Computed values

| formula | case | theory | remark | defect level (+2/0) above E_V of a-InGa3Zn2O8 [eV] | separation between the amorphous InGa3Zn2O8 conduction-band edge and the +2/0 trap level, E_C − E_t [eV] | defect level (+2/0) above E_V of a-HfO2 [eV] | separation between the amorphous HfO2 conduction-band edge and the +2/0 trap level, E_C − E_t [eV] |
|---|---|---|---|---|---|---|---|
| V_O near the a-HfO2/a-InGa3Zn2O8 interface | layer: amorphous InGa3Zn2O8, distance from interface 1: 2.5 Å, bonded atoms: 2 Ga + 1 In | HSE06 | one site in one model; the glass itself may hold the carrier; includes a wider rearrangement of the stack; a lower structure may be missing; this method missed its lab check | 2.78 | 0.08 | 2.29 | 3.26 |